Computed values

- monoclinic MnGe2Se4 in C2/m, No. 12: r2SCAN+U+rVV10 V/N 25.4 Å³/atom